Computed values

Calculations on orthorhombic SrFe4Sn6 in Fmm2 with r2SCAN yield a net spin moment of 0.90 μB/atom.